{"compound": "6H-Ba3Ru2FeO9", "experimental value": "a = 5.725, c = 14.065 Å (6H perovskite)", "method": "PBE+U", "unit-cell parameter a [Å]": 5.782, "cell length c [Å]": 14.07}
{"compound": "MnZn4S5", "space_group": "#186", "method": "PBE", "volumetric mass density [g cm⁻³]": 3.853, "mean nearest-neighbor separation [Å]": 2.364, "unit-cell parameter a [Å]": 3.866, "cell length c [Å]": 31.74}
{"compound": "GeSi4C5", "space_group": "I-4m2", "method": "LDA", "harmonic average of the effective mass of holes over crystal directions [mₑ]": 0.486}
{"compound": "P2Se", "space_group": "I41/amd", "method": "PBEsol", "calculated bandgap [eV]": 0.0}
{"compound": "ZnHgSSe", "space_group": "#25", "system": "+1.5% equibiaxial strain in (001)", "method": "MACE-MPA-0 (machine-learned potential)", "energy relative to the unstrained structure [meV per atom]": 1.728, "mean biaxial stress (tension positive) [GPa]": 0.733}
{"compound": "forsterite (magnesium orthosilicate)", "experimental value": "band gap = 8.7 eV (forsterite, 300 K, normal-incidence specular reflectance)", "method": "GLLB-SC", "calculated bandgap [eV]": 8.6}
{"compound": "SnO", "space_group": "Cmc21", "system": "at 0.5 GPa", "experimental value": "SnO (P4/nmm) at ambient pressure: smallest direct gap = 2.5 eV", "method": "SCAN", "calculated smallest valence-to-conduction band gap at the same k-point [eV]": 1.774}
{"compound": "Mg2SnGeO6", "space_group": "#146", "system": "at 2 GPa", "method": "PBE0@PBE", "calculated smallest valence-to-conduction band gap at the same k-point [eV]": 5.868}
{"compound": "Fe2OSe", "space_group": "#166", "method": "r²SCAN", "remark": "not the ground state", "net magnetic moment μ [μB/atom]": 1.8}
{"compound": "Ti7Nb2", "space_group": "#187", "system": "uniaxial strain ε = -0.8% along [0001]", "method": "PET-OMat-S (machine-learned potential)", "energy relative to the unstrained structure [meV per atom]": 0.723, "uniaxial stress σ (positive in tension) [GPa]": -1.644}
{"compound": "Tc4Mn3B3", "space_group": "#36", "method": "PBE", "unit-cell parameter a [Å]": 7.266, "cell parameter along the b axis [Å]": 12.59, "cell length c [Å]": 4.767}
{"compound": "BaSrRu2O6", "space_group": "#123", "method": "BLYP", "calculated bandgap [eV]": 0.0}